[r²SCAN] red copper oxide (space group Pn-3m), interstitial hydrogen atom complexed with a sodium atom occupying a copper lattice site, charge 0, C1 but nearly Cs symmetry, local vibrational mode: the highest of 3: harmonic frequency shift on replacing the defect's hydrogen with deuterium = -329.7 cm⁻¹, ν(H)/ν(D) (harmonic, H → D at the defect) = 1.393
[r2SCAN+rVV10//rev-vdW-DF2] surface step MoHO2Br* + H* → MoO2Br* + H2* on the (110) face of molybdenum (remark: the same calculation in rev-vdW-DF2 missed its lab check): activation energy relative to the separately adsorbed reactants = 1.26 eV
[LAK] Al3Ni2Y (space group P6/mmm), r2SCAN-optimized geometry: average carrier speed at the Fermi level = 5.60 ×10⁵ m/s
[r²SCAN] Ta-substituted β-Ga2O3 (C2/m, Ta on Ga sites, Ta/(Ta+Ga) = 4.17 at.%, 1.6×10²¹ cm⁻³), dopants: neutral and periodic, site neighbors: 6 O, lattice: undoped r2SCAN, SOC: off (remark: the same calculation in HSE06 missed its lab check): calculated E_g(doped) − E_g(undoped), taken between host-like band edges = 0.090 eV
[r2SCAN+rVV10] amorphous SiO2 with 4.1 OH per nm², Si atom (in a molecule with no bond to the surface; bonded to 3 C and Cl) of intact adsorbed SiMe3Cl, coverage 0.69 per nm² (remark: one small patch, and a learned potential made the glass; the surface is metastable, as it has a lower form): bonded Si–C distance = 1.85 Å, bonded Si–Cl distance = 2.15 Å, vertical offset Δz from the highest non-H atom of the pre-adsorption surface = -0.1 Å
[RPBE//rev-vdW-DF2] the reaction SiHF3* → SiHF2* + F* on Si-terminated hexagonal MoSi2(10-11): activation barrier relative to the adsorbed reactant = 1.23 eV, transition-state energy relative to the gas-phase reactant = 1.30 eV
[r2SCAN+rVV10//rev-vdW-DF2] the reaction Cu(P(CH3)3)(acac)* + O* → Cu(CH3C(O)CHC(CH2)O)(P(CH3)3)* + OH* on Cu(111), acac: acetylacetonate (remark: the same calculation in rev-vdW-DF2 missed its lab check): activation energy relative to the separately adsorbed reactants = 0.42 eV
[transition-state theory on optB88-vdW//r2SCAN+rVV10] bare ruthenium(0001), reaction tBuCOOH → O2CtBu* + H* (by O-H scission; tBuCOOH = pivalic acid), 1.01 nm² surface unit cell, gas-phase pressure of 10 Pa (remark: r2SCAN+rVV10 missed its lab check on sticking probabilities; assumes that the H is carried off): base-10 logarithm of the per-site net rate in s⁻¹ at 150 °C, assuming no competing reactions = 4.4, base-10 logarithm of the per-site net rate in s⁻¹ at 250 °C, assuming no competing reactions = 4.4, base-10 logarithm of the per-site net rate in s⁻¹ at 350 °C, assuming no competing reactions = 4.3, base-10 logarithm of the per-site net rate in s⁻¹ at 450 °C, assuming no competing reactions = 4.2
[transition-state theory on rev-vdW-DF2//r2SCAN+rVV10 (no better than guessing on published processes)] clean W(110) vs. a-Si3N4 bearing 4.3 NH2/nm² and 4.3 NH/nm², initial uptake of HfCl4 after the inhibitor CF3COOH (100 Pa; a layer with a one-molecule gap in each cell wherever it stays), precursor pressure of 10 Pa (remark: this method missed its lab check on sticking probabilities; first steps on ideal surfaces, not a film's selectivity; one patch of a glass that a learned potential made; the slab has a lower form; this approach missed its lab check on selectivity; uptake on Si3N4 may be too high; uptake on W(110) is rough): decadic logarithm of the uptake rate ratio r(W(110))/r(Si3N4) at 150 °C = 6.3
[unimolecular rate theory on r2SCAN-D4//PBE0-D3(BJ)] gaseous Al(CH3CH(CH2)CH3)2(Me-amd), 10 Pa in 100 Pa of N2, Me-amd: N,N'-dimethylacetamidinate (remark: the same calculation in ωB97M-V missed its lab check on main-group rates; faster routes may be missing): log10 of the total unimolecular decomposition rate constant in s⁻¹ at 100 °C, one-step channels = -15.4, log10 of the total unimolecular decomposition rate constant in s⁻¹ at 200 °C, one-step channels = -9.3, log10 of the total unimolecular decomposition rate constant in s⁻¹ at 300 °C, one-step channels = -5.2, log10 of the total unimolecular decomposition rate constant in s⁻¹ at 400 °C, one-step channels = -1.7, T at which k_uni,tot = 0.01 s⁻¹ (one-step decomposition) = 390 °C
[one-shot HSE06 on r2SCAN+rVV10 orbitals and geometries] free-standing (112)-oriented anatase TiO2 film (I41/amd, 6 cation layers thick), 1 HCl adsorbed on each surface per 29 Å² cell (remark: not checked against measurements; sensitive to the arrangement of H; one-shot gaps come out too wide in this compound; the k-mesh can miss a band edge): E_vac − E_CBM averaged over both faces = 5.11 eV, calculated band-gap energy (counting any surface states) = 4.10 eV
[PBE0-D3(BJ)//ωB97X-D3(BJ)] gas-phase dissociative electron attachment e⁻ + YCl3(NCMe) → YCl2(NCMe) + Cl⁻, NCMe: acetonitrile (remark: not checked against measurements): thermochemical onset at 0 K = 1.49 eV
[r2SCAN+rVV10] wurtzite GaN with Mg on 8.33% of the cation sites and Zr on 8.33% of the cation sites, (0001) film at 0% biaxial strain, one quasi-random Ga40Mg4Zr4N48 cell (remark: this method missed its lab check): electronic dielectric constant in the basal plane = 5.60, high-frequency dielectric constant parallel to the c axis = 5.77
[ωB97M-V/SMD//B3LYP-D4 with no outer waters] ligand-exchange reaction [Cu(H2O)4]⁺ + C6H5N3 → [Cu(C6H5N3)(H2O)2]⁺ + 2 H2O in aqueous solution, ligand, in any protonation state: benzotriazole (remark: this method missed its lab check; the method's mean absolute error on like measurements is 8.1 log units): log10 of the complex formation constant at 25 °C = 4.9, standard free energy of reaction (ΔG°_r, 25 °C) = -28.2 kJ/mol
[B3LYP-D4/C-PCM] cleavage of the Ge–Si bond by aqueous HF2⁻ in the Ge(SiH3)(OH)2-SiH3 cluster model of SiGe, 4 more waters included explicitly, 1 mol dm⁻³ etchant, proceeds directly with no adduct (remark: this method missed its lab check; ωB97M-V's barriers for Ge and SiGe are far above those from measured etch rates): Gibbs free energy at 25 °C of the upper point relative to the lower point (points taken from the ωB97M-V barrier) = 133.5 kJ/mol
[HSE06 + Boltzmann transport with a constant mean free path] Ag16Ca6N (space group Im-3m), r2SCAN-optimized geometry (remark: the same calculation in r2SCAN missed its lab check; the mean Hall coefficient's sign depends on the scattering that is assumed): 1/(e·abs(mean R_H)) at 295 K = 0.455 ×10²² cm⁻³, μ_H/λ at 295 K (mean free path λ in nm) = 5.40 cm²/(V s)
[PBEsol on rescaled r2SCAN geometries (VASP)] germanium (space group Fd-3m), Sn_Ge at the ESF on the (111) plane, q = 0, with respect to the same defect in the bulk (remark: not checked against measurements): segregation energy in a cubic-stacked layer 1.2 Å from the fault centre = -0.011 eV, site energy at 2.0 Å from the fault center (hexagonal stacking) = -0.026 eV, site energy at 4.5 Å from the fault center (hexagonal stacking) = -0.027 eV
[optB86b-vdW on r2SCAN geometries] Ta5N6 (space group P6_3/mcm): formation enthalpy = -1.30 eV per atom
[r2SCAN+rVV10] (111)-oriented silicon with hydrogen surface termination outside the reaction site, band of the bend of SiH bonded to three Si (4 modes per cell) at the reacting site before the step SiH2Cl2(g) → SiHCl2* + H* (at two neighbouring top atoms (bare Si and bare Si)), cell area 1.2 nm²: harmonic frequency ω of the band's lowest-frequency mode = 624 cm⁻¹, position of the band's highest-lying mode in the harmonic approximation = 633 cm⁻¹
[ωB97M-V//ωB97X-D3(BJ)] gas-phase bond fission of SeOF3 yielding SeOF2 + F (remark: not checked against measurements): dissociation energy at 0 K = 0.84 eV
[r²SCAN] titanium(IV) carbide (space group Fm-3m), zinc atom occupying a carbon lattice site (remark: not checked against measurements): solution energy of Zn relative to bulk Zn and diamond = 3.60 eV
[PBE0-D3(BJ)/SMD//B3LYP-D4] the aqueous cleavage of the Ge-H bond of Ge(SiH3)3-H (a cluster model of SiGe) by water, 3 further explicit waters, in pure water, direct path with no adduct (remark: this method missed its lab check; ωB97M-V's barriers for Ge and SiGe are far above those from measured etch rates): ΔG‡ at 25 °C (maximum rise in G from the reactants or any prior minimum) = 187.9 kJ/mol, lg(k/s⁻¹) per bond from Eyring theory in pure H2O at 25 °C = -20.1
[binary-encounter-Bethe (BEB) theory on Hartree-Fock orbitals with an ωB97M-V threshold] gaseous RhH2Cl, name: chlorodihydridorhodium (remark: not checked against measurements; Hartree-Fock's electronic state may differ from DFT's; a species has a lower, rearranged form): maximum total ionisation cross section by electron impact = 9.73 Å², electron energy E_max at peak ionization cross section = 74 eV
[r²SCAN] amorphous mixed oxide of indium, gallium and zinc in the atomic proportions 1:3:6, In atom (with a share of the trapped electrons; neighbours O at 2.09, 2.20, 2.20 and 2.26 Å; nearest metal Zn at 2.61 Å; 4.48 Å from the defect) at interstitial H (charge -1; as a hydroxyl; nearest metals Zn at 2.4 Å, Zn at 2.4 Å, Zn at 2.6 Å, Ga at 2.7 Å and Ga at 2.8 Å) (remark: a learned potential made the glass; metals trap two of the electrons, and in HSE06 such forms are almost never as stable as charge +1; includes a lasting rearrangement of the glass): increase in s-electron count within the atomic sphere relative to the same atom without the defect = 0.12